Calculated properties

| Crystal | Space group | System | Functional | Remark | Result |
|---|---|---|---|---|---|
| N on O's site near the interface of Al2O3 on Al0.25Ga0.75N(0001) | - | 0.7 Å into the amorphous Al2O3 from interface 1, the Ga face, (0001), of Al0.25Ga0.75N against Al2O3, at a site bonded to 2 Al + 1 Ga, Fermi level at the VBM of Al0.25Ga0.75N, against N2 molecules and O2 molecules | DFT-r2SCAN | one site in one model; not checked against measurements | ΔHf (q = +2) 4.40 eV; ΔHf (q = +1) 4.44 eV; ΔHf (q = 0) 5.05 eV; ΔHf (q = -1) 6.95 eV |
| hydroxylated monoclinic HfO2(-111), with 2.3 terminal OH and 2.3 bridging OH per nm² | - | band of the Hf-O stretch of O bonded to two Hf and Ru (mixed with the antisymmetric Hf-O stretch of O bonded to three Hf and Ru; Ru-O stretch of O bonded to two Hf and Ru; the higher in wavenumber of 2 such; one mode per cell) at the reacting site after the step O-H* + RuCp2 → O-Ru(C5H5)* + CpH, 1.3 nm² cell | rev-vdW-DF2 | the product may have lower forms | mean bond distance of the stretching bonds 2.054 Å |
| α-cristobalite SiO2 (101) with silanol number αOH = 4.9 nm⁻² (single silanols) | - | C atom (in C9H17N2O3Ti; bonded to 3 H and N; one of 4 alike) of the adsorbed product of the step O-Ti(C5H5)(NMe2)2* + O3 → O-Ti(NMe2)2(C5H5O3)* (earlier: TiCp(NMe2)3 binds at O-H and loses NMe2 as HNMe2), adsorbed at a surface density of 0.61 × 10¹⁴ per cm² | PBEsol ΔSCF on r2SCAN+rVV10 geometries | not checked against measurements; the product may have lower forms | core-level C 1s binding-energy shift (relative to C bonded to 3 H and N in gaseous TiCp(NMe2)3) 0.53 eV |
| RuAl | Pm-3m | point defect Sc_{Ru} | DFT-r2SCAN | - | Bader charge on Sc 1.42 e; Sc site moment, m(Sc) 0 μB; Ω_rel 9.0 Å3; shortest Sc-Al interatomic distance 2.77 Å; shortest Sc-Ru interatomic distance 2.88 Å |
| clean 2×1-reconstructed Ge(001) surface | - | band of the wag of PH2 bonded to Ge (one mode per cell) at the reacting site after the step PH3(g) → PH2* + H* (at the two atoms of one dimer (bare Ge and bare Ge)), computational cell 2.6 nm² in area | DFT-PBEsol | the product may have lower forms | harmonic normal-mode frequency 603 1/cm |
| Mo(acac)3(ads) → Mo(acac)2(ads) + acac(ads) on C2H5-precovered Mo(110) (3.4 C2H5/nm²) | - | 1.75 nm² cell, acac: acetylacetonate | r2SCAN+rVV10//rev-vdW-DF2 | the same calculation in rev-vdW-DF2 missed its lab check on clean surfaces' barriers | activation energy from the adsorbed reactant 0.30 eV; apparent activation barrier, referenced to the gas-phase reactant -3.75 eV |
| the reaction MoO2Cl2* → MoOCl2* + O* on Si-terminated Mo3Si(110) precovered with 7.4 CH3 per nm² | - | 1.35 nm² cell | harmonic transition-state theory on r2SCAN+rVV10//rev-vdW-DF2 | the same calculation in rev-vdW-DF2 missed its lab check on clean surfaces' barriers; the surface itself rearranges; the layer rearranges into a higher form than its reference, and a lower one may exist; the layer has a lower arrangement that the search missed; the barrier may be far too high, as the path may not begin at the reactant's lowest pose; the barrier may be far too high, as the top wasn't joined to the reactant; no saddle, as the path falls straight to the products; may be too fast, as any rise to the separated fragments isn't counted | log10 of the forward rate constant in s⁻¹ at 200 °C 4.2; log10 of the forward rate constant in s⁻¹ at 300 °C 5.6; log10 of the forward rate constant in s⁻¹ at 400 °C 6.6 |
| originally bare rutile-type GeO2(110) slab with 8.4 O nm⁻² removed and 2 F added in place of each | - | periodic surface cell, 1.07 nm² in area | r2SCAN+rVV10 | from a provisional projection; sensitive to the slab's thickness | ⟨ICOHP⟩ of F–Ge bonds, added F bound to 1 Ge -7.99 eV; mean ICOBI per F–Ge bond, added F with 1 Ge neighbours 0.69 |
| the reaction Ru(acac)(CO)2* → Ru(CO)2* + acac* on Ru(10-15) | - | acac: acetylacetonate | rev-vdW-DF2 | this method missed its lab check; the barrier may be too low, as DFT didn't follow the whole path | activation energy from the adsorbed reactant 0.34 eV |
| bare Ta(110) | - | ordered monolayer of the thiol C6HF5S (R-SH → RS* + ½ H2, R = pentafluorophenyl) | rev-vdW-DF2 | not checked against measurements; a small difference, which magnifies errors; at one density or more, a packing with broken molecules is lower, so the layer may not last; at one density or more, a ring has leant over, and binds through its carbons | reaction energy ΔEr per molecule inserted into the monolayer (from 3.26 to 3.72 molecules/nm², negative if downhill) 0.0 eV |
| a free-standing (010) film of 6 cation layers cut from polar orthorhombic (Pca21) ZrO2 | - | polar axis c, with 4 H2O taken up on each face per 27 Å² cell | r2SCAN on r2SCAN+rVV10 geometries | not checked against measurements; some molecules are loosely bound and turn easily; sensitive to the arrangement of H | absolute vacuum-level difference between the two surfaces 0.02 eV |
| Pt(111), with a quarter layer of O in fcc hollows (2×2) | - | surface Pt atom (bonded to 9 Pt, and to C of the adsorbate; 1.1 Å below the adsorbate-free surface's top heavy atom) beside the adsorbed product of the step Ru(dmbd)(CO)3 → Ru(dmbd)(CO)2* + CO* (dmbd = 2,3-dimethylbutadiene), coverage 0.94 per nm² | r2SCAN on r2SCAN+rVV10 geometries | the program warned about the relaxation's electronic state; the product may have lower forms | net Bader charge of the platinum atom in the ground state 0.10 e; Bader charge of Pt with the core hole (hole charge included) 0.12 e |
| formerly bare GaN(10-10) after exchanging 1.0 N per nm² for Br at 3 Br per N | - | periodic surface cell, 0.99 nm² in area | r2SCAN+rVV10 | from a provisional projection | mean ICOHP of the intact Ga–N back bonds before modification, for surface Ga bonded to 1 Br of the added atoms -5.96 eV; post-modification mean ICOHP of surviving back bonds to N at surface Ga bonded to 1 added Br -5.65 eV |
| rock-salt PbSe | Fm-3m | B on Pb's site | r2SCAN+rVV10 | - | Q_Bader(B), q = +1 0.91 e |
| hydrogenated amorphous silicon, with 10% H (modelled as H12Si108) | - | reaction Si-Si + HCl → Si-Cl + H-Si of one molecule with one Si-Si bond, at one 2.29 Å bond picked for a low transition state, with the attacked Si bonded to 4 Si, and the leaving Si to 4 Si at angles of 62°, 111° and 138° to the bond | rev-vdW-DF2 on r2SCAN+rVV10 geometries | barely checked against measurements; a learned potential made the glass; some cells of the glass have a lower form; probably about 0.2 eV too low, to judge by coupled cluster on molecules; the attacked bond doesn't fully break | transition state energy ETS (referenced to the free gas and pristine glass) -0.09 eV |
| Ga-Zn-O in the amorphous phase (Ga:Zn at. ratio 5:1) | - | Ga atom (bonded to 4 O at 1.80 to 1.94 Å), quenched, defect-free, sample ID 8 | r2SCAN with semicore states | such values missed their lab check; a learned potential made the glass | ⁷¹Ga QCC (C_Q) 19.0 MHz |
| amorphous 4:1:1 indium-gallium-zinc oxide | - | O atom (bonded to 4 In at 2.11 to 2.21 Å), quenched, defect-free, sample ID 5 | r2SCAN with semicore states | such values missed their lab check; a learned potential made the glass | ¹⁷O NMR quadrupolar coupling parameter C_Q 2.19 MHz |
| bixbyite Y2O3 | - | (Hf_{Y}–N_{O}) defect complex, 0 charge state, on the yttrium site with 6 oxygen neighbors between 2.25 and 2.33 Å | DFT-r2SCAN | such values missed their lab check | initial-state chemical shift of the O 1s binding energy with respect to the defect-free host, averaged over 2 atoms located 2.3 Å from the center of the defect 0.15 eV; initial-state ΔBE(O 1s) vs. defect-free crystal (single atom at r = 2.5 Å from defect center) 0.25 eV; initial-state ΔBE(O 1s) vs. defect-free crystal (single atom at r = 2.7 Å from defect center) 0.23 eV; initial-state ΔBE(O 1s) vs. defect-free crystal (single atom at r = 3.1 Å from defect center) 0.14 eV; initial-state ΔBE(O 1s) vs. defect-free crystal (single atom at r = 3.4 Å from defect center) -0.06 eV; initial-state ΔBE(O 1s) vs. defect-free crystal (single atom at r = 3.6 Å from defect center) -0.10 eV |
| In-Zn-O in the amorphous phase (In:Zn at. ratio 1:5) | - | Zn atom (bonded to 4 O; 3.69 Å from the defect) at an O vacancy holding one H (charge +1; as H on metal; the missing O was bonded to 1 In and 3 Zn; nearest metals Zn at 2.0 Å, Zn at 2.2 Å, In at 2.6 Å, Zn at 2.7 Å and Zn at 3.2 Å) | DFT-r2SCAN | not checked against measurements; a learned potential made the glass; without the cell's charged background, about 0.2 eV higher per unit of positive charge; with the core hole its sign may differ | initial-state Zn 1s binding energy relative to the average for zinc in the defect-free film -0.30 eV; Zn 1s binding energy shift without final-state effects, relative to the same atom in the absence of the defect -0.05 eV |
| β-Si3N4(0001) with 6.0 F and 6.0 NH per nm² | - | Al atom (bonded to O and 2 C, and to F of the surface) of intact adsorbed AlMe2(OiPr), adsorbed at a surface density of 0.67 × 10¹⁴ per cm² | PBEsol ΔSCF on r2SCAN+rVV10 geometries | not checked against measurements; at best metastable, as a reacted form is lower | Al 2p3/2 core-electron binding energy shift (ΔCEBE) from Al attached to O and 2 C in gaseous (CH3)2AlOCH(CH3)2 -1.00 eV |
| O dangling bond (backed by one Si) with Cl in place of the O near the interface of SiO2 on Si0.5Ge0.5(001) strained to Si | - | within non-crystalline SiO2, 5.5 Å from interface no. 1 | DFT-HSE06 | one site in one model; not checked against measurements | passivation ΔE referenced to molecular Cl2 and O2, midgap Fermi level of Si0.5Ge0.5, negative if exothermic -0.16 eV |
| the gas-phase abstraction NbH3Cp2 + NH2 → NbH2Cp2 + NH3 | - | - | PBE0-D3(BJ)//ωB97X-D3(BJ) | the same calculation in ωB97M-V missed its lab check on transition metals' reaction enthalpies | ΔH of reaction at 298 K -188.1 kJ mol⁻¹ |
| outward diffusion of H at the Si/Ti-terminated C54-TiSi2(131) surface | - | axes a < b < c, 1.4 H atoms/nm², from its most stable site up to 2.15 Å deep to that on the surface | rev-vdW-DF2 | not checked against measurements | overall activation barrier Ea (not ZPE-corrected) 0.19 eV; ΔZPE‡ -0.06 eV; pre-exponential factor at 300 °C 1.1e+13 s⁻¹ |
| the reaction NiCp(NO)* → Ni(cyclo[CCHCHCHCH])(NO)* + H* on Ni-terminated δ-Ni2Si(100) (axes b < a < c) precovered with 4.8 I per nm² | - | 1.05 nm² cell | RPBE//rev-vdW-DF2 | the reactant is unbound in this method, so this means little | activation energy from the adsorbed reactant 1.11 eV |